At the r2SCAN level, Tl2SnF6 (space group P-3m1) shows a volume per atom of 16.9 Å3/atom. At the r2SCAN level, EuPtSi2 (space group Cmcm) shows a theoretical density of 8.75 g/cc, an energy above the lowest-energy combination of other phases of -2 meV/atom, a cohesive energy per atom of 5.25 eV per atom and a total DOS at the Fermi energy of 0.54 per eV per atom. At the HSEsol level, CsKMg2Bi2 (space group P4/nmm) shows a computed minimum direct band gap of 1.06 eV, a theoretical density of 5.05 g/cc and an energy above the lowest-energy combination of other phases of 1 meV/atom. According to r2SCAN, Sc2CrWO6 (space group R32) has a volume per atom of 11.2 Å3/atom. According to r2SCAN, WRu2B (space group Cmcm) has a net magnetic moment μ of 0.00 μB/atom. At the r²SCAN+rVV10 level, K2NiC2 (space group P-3m1) shows a volume per atom of 21.8 Å3/atom. At the r²SCAN+rVV10 level, SrCd2I6 (space group P-31m) shows a formation energy from the elements of -1.07 eV per atom. According to HSEsol, NaAcS2 (space group R-3m) has a computed bandgap of 3.56 eV. According to r2SCAN, Hf2Os2Ir4B (space group P4/mmm) has a volume per atom of 14.5 Å3/atom. According to r²SCANh, SrAcCuH6 (space group Cm) has a volume per atom of 11.9 Å3/atom. According to r2SCAN, NaLaZn2Sn2 (space group P63/mmc) (spin polarization neglected) has a theoretical density of 6.14 g/cc, a cohesive energy per atom of 2.86 eV per atom and a total DOS at the Fermi energy of 0.28 per eV per atom. At the r²SCAN+U level, BeCr3O6 (space group Pmn21) shows a max. atomic moment of 2.34 μB, a magnetization of 1.00 T and an energy advantage of parallel spin alignment over the best alternative arrangement of 24 meV per magnetic atom. At the r2SCAN level, BaIr2Zn2B (space group P4/mmm) shows a volume per atom of 17.6 Å3/atom. At the r2SCAN level, BaCaAg (space group Pnma) shows a net magnetic moment μ of 0.00 μB/atom. According to r2SCAN, MnFe2GaN4 (space group I-42m) has a volume per atom of 11.2 Å3/atom. At the r2SCAN level, FeCoAl2 (space group Fm-3m) (no spin) shows a bulk modulus of 199 GPa. According to r2SCAN, YSe2 (space group P21/c) has a formation energy from the elements of -1.81 eV per atom. At the r²SCANh level, Ca2P3I (space group C2/c) shows a computed minimum direct band gap of 1.92 eV and a theoretical density of 2.81 g/cc. According to r2SCAN, Cs2OsO4F2 (space group R3) has a formation energy from the elements of -1.84 eV per atom. At the HSE06 level, cesium bisulfide (space group P4/nmm) shows a computed bandgap of 4.04 eV. According to PBEsol, Ba4Cu3ReO12 (space group R-3m) has a formation energy from the elements of -1.78 eV per atom. At the HSE06 level, monobromosilane (space group Cmc21) shows a computed minimum direct band gap of 6.07 eV. At the r²SCAN+rVV10 level, KCd2AlS4 (space group I-42m) shows a theoretical density of 3.66 g/cc and a cohesive energy per atom of 3.55 eV per atom. At the PBEsol+DMFT at 600 K with a fixed double counting level, BaTi2As2O (space group P4/mmm) (double counting: fixed, kelvin: 600) shows a relative DMFT spectral weight of the magnetic ions at the poorer gap edge (taken as 0 for no gap or a gap set by a wide band) of 0.0 %.